DFT (LDA) predicts that ordered Hf0.5Ti0.5O2 in #113 ((001) biaxial strain, ε = +1%) (remark: doubtful) has an electron effective mass of 2.98 electron masses.
DFT-PBEsol predicts that ZnGe2O5 in P-1 has an electron effective mass of 0.25 electron masses.
HISS+SOC predicts that C4H9Cl2F3O3PSSb in #14 has an electron effective mass of 3.26 electron masses.
DFT-PBEsol gives ordered SrS0.8Se0.2 in #12 (remark: doubtful) an electron effective mass of 0.39 electron masses.
mBEEF gives Cu2BiScSe4 in Amm2 an electron effective mass of 0.37 electron masses.
DFT-r2SCAN predicts that K3AsP2 in #15 has an electron effective mass of 1.90 electron masses.
DFT (LDA) predicts that KBa2BiO5 in #71 ((010) biaxial strain, ε = -0.5%) has an electron effective mass of 0.62 electron masses.
DFT-r2SCAN gives ordered Ta1.5Nb0.5O3 in #2 (remark: doubtful) an electron effective mass of 2.25 electron masses.